Computed values

Y2MgRh4P3 (P-4m2); r2SCAN; avg. Im ε_inter for λ from 800 to 2500 nm 32
HfRh4Zn2Sn (P4/mmm); r2SCAN; avg. Im ε_inter for λ from 800 to 2500 nm 30
W4Mo5 (I4/mmm); r2SCAN; avg. Im ε_inter for λ from 800 to 2500 nm 20
Y4Ni2InSn4 (C2/m); r2SCAN; avg. Im ε_inter for λ from 800 to 2500 nm 27
ScTiCo (P4/nmm); r2SCAN; avg. Im ε_inter for λ from 800 to 2500 nm 24
TiFeRh4Zn2 (P4/mmm); r2SCAN; avg. Im ε_inter for λ from 800 to 2500 nm 34
SrPtCuSb2 (P4/nmm); r2SCAN; avg. Im ε_inter for λ from 800 to 2500 nm 26
Ti3Ga7 (C2/m); r2SCAN; avg. Im ε_inter for λ from 800 to 2500 nm 36
DyFe4Al8 (I4/mmm); r2SCAN; avg. Im ε_inter for λ from 800 to 2500 nm 33
La2GaAl2 (C2/m); r2SCAN; avg. Im ε_inter for λ from 800 to 2500 nm 30
Pd6AuIn2 (C2/m); r2SCAN; avg. Im ε_inter for λ from 800 to 2500 nm 26
Ti4Mn3Ru (Pmmm); r2SCAN; avg. Im ε_inter for λ from 800 to 2500 nm 39
YZrNi2P2 (P63/mmc); r2SCAN; avg. Im ε_inter for λ from 800 to 2500 nm 18
Zr3PdPt2Zn2In (Amm2); r2SCAN; avg. Im ε_inter for λ from 800 to 2500 nm 29
Sc3Ru2Ga (P4/mmm); r2SCAN; avg. Im ε_inter for λ from 800 to 2500 nm 21
Hf5Ge3B (P6_3/mcm); r2SCAN; avg. Im ε_inter for λ from 800 to 2500 nm 25
ScIr2Ga (P4/mmm); r2SCAN; avg. Im ε_inter for λ from 800 to 2500 nm 25
Au2PdAl (P4/mmm); r2SCAN; avg. Im ε_inter for λ from 800 to 2500 nm 18
MgTiZn6 (P4/mmm); r2SCAN; avg. Im ε_inter for λ from 800 to 2500 nm 38
AgSn2GeSe4 (P2/m); r2SCAN; avg. Im ε_inter for λ from 800 to 2500 nm 17
TiVRu2 (P4/mmm); r2SCAN; avg. Im ε_inter for λ from 800 to 2500 nm 29
Sr2AgAl3Ge4 (P-4m2); r2SCAN; avg. Im ε_inter for λ from 800 to 2500 nm 17
Ta3VIr4 (P2/m); r2SCAN; avg. Im ε_inter for λ from 800 to 2500 nm 31
Th2RuPt3Si4 (P-4m2); r2SCAN; avg. Im ε_inter for λ from 800 to 2500 nm 19
Ca2Ga3Ge (Cm); r2SCAN; avg. Im ε_inter for λ from 800 to 2500 nm 30
LaCuGaAl (R3m); r2SCAN; avg. Im ε_inter for λ from 800 to 2500 nm 21
ScIrSi3 (I4mm); r2SCAN; avg. Im ε_inter for λ from 800 to 2500 nm 32
Y2InN (Cmcm); r2SCAN; avg. Im ε_inter for λ from 800 to 2500 nm 15
SrZrZn4 (P6/mmm); r2SCAN; avg. Im ε_inter for λ from 800 to 2500 nm 17
Fe2ZnGa (P4/mmm); r2SCAN; avg. Im ε_inter for λ from 800 to 2500 nm 25
Nb2Pd4Pt (C2/m); r2SCAN; avg. Im ε_inter for λ from 800 to 2500 nm 35
BaMg2AgSi (I4mm); r2SCAN; avg. Im ε_inter for λ from 800 to 2500 nm 13